- LuSc5WN8 in No. 71: r2SCAN meta-GGA density 6.35 g/cm³, energy above the convex hull of competing phases 74 meV atom⁻¹, cohesion energy 6.48 eV/atom
- ZrAl2Ge in No. 51: r2SCAN meta-GGA density 5.11 g/cm³, energy above the convex hull of competing phases 120 meV atom⁻¹, cohesion energy 4.58 eV/atom, density of states at the Fermi level 0.34 per eV per atom
- BaAl2Si2O8 in P-3: r2SCAN meta-GGA density 3.28 g/cm³, energy above the convex hull of competing phases -47 meV atom⁻¹, cohesion energy 6.45 eV/atom; vs experiment: BaAl2Si2O8 (celsian, monoclinic, C2/c): density = 3.4 g/cm³
- ordered W0.5Mo0.5S2 in No. 51: r2SCAN+rVV10 density 6.24 g/cm³, energy above the convex hull of competing phases -2 meV atom⁻¹, cohesion energy 5.39 eV/atom
- CaPtGe2Te6 in No. 166: r2SCAN meta-GGA density 6.79 g/cm³, energy above the convex hull of competing phases 112 meV atom⁻¹, cohesion energy 3.35 eV/atom, density of states at the Fermi level 0.43 per eV per atom
- SrY4O6 in Cmcm: r2SCAN meta-GGA density 5.62 g/cm³, energy above the convex hull of competing phases 164 meV atom⁻¹, cohesion energy 6.57 eV/atom, density of states at the Fermi level 0.19 per eV per atom
- Sr2HgBi in No. 123: r2SCAN+rVV10 density 7.43 g/cm³, energy above the convex hull of competing phases 42 meV atom⁻¹, cohesion energy 2.66 eV/atom, density of states at the Fermi level 0.22 per eV per atom
- NaBaZrSbO6 in No. 129: r2SCAN meta-GGA density 5.77 g/cm³, cohesion energy 5.53 eV/atom
- HfSb2 in Cmcm: r2SCAN+rVV10 density 9.52 g/cm³, energy above the convex hull of competing phases 124 meV atom⁻¹, cohesion energy 4.46 eV/atom, density of states at the Fermi level 0.34 per eV per atom
- Ni17Rh2O20 in No. 2: r2SCAN+U density 6.86 g/cm³
- SrYScO4 in No. 62: r2SCAN meta-GGA density 4.97 g/cm³, energy above the convex hull of competing phases 28 meV atom⁻¹, cohesion energy 6.65 eV/atom
- Ca4H5(NH)(NH2) in No. 8: r2SCAN meta-GGA density 1.99 g/cm³, energy above the convex hull of competing phases 50 meV atom⁻¹, cohesion energy 3.29 eV/atom
- Sc2Hf4Pd16Si7 in No. 123: DFT-LDA density 10.50 g/cm³, energy above the convex hull of competing phases 40 meV atom⁻¹, density of states at the Fermi level 0.40 per eV per atom
- ordered Hg0.2Cd0.8Se in No. 156: r2SCAN+rVV10 density 6.08 g/cm³, energy above the convex hull of competing phases 7 meV atom⁻¹, cohesion energy 2.58 eV/atom
- SrRh3O6 in No. 62: r2SCAN meta-GGA density 7.02 g/cm³, energy above the convex hull of competing phases 3 meV atom⁻¹, cohesion energy 4.94 eV/atom, density of states at the Fermi level 0.36 per eV per atom
- CaPbGe in No. 63: r2SCAN meta-GGA density 6.44 g/cm³, cohesion energy 3.35 eV/atom, density of states at the Fermi level 0.457 per eV per atom